formula	system	method	remark	filled Kohn-Sham level of H relative to the conduction band minimum (charge -1) [eV]
hydrogen interstitial in low-density a-InGaZnO4 with a density of 5.53 g cm⁻³	site-averaged value	HSE06 (relaxed in HSE06)	a learned potential made the glass; probably too shallow; leaves out levels buried in the valence band, so may be too shallow	-2.11
interstitial H in amorphous In-Ga-Zn oxide (In:Ga:Zn = 1:4:1)	mean over sites	DD-PBE0	a learned potential made the glass; leaves out levels buried in the valence band, so may be too shallow	-3.55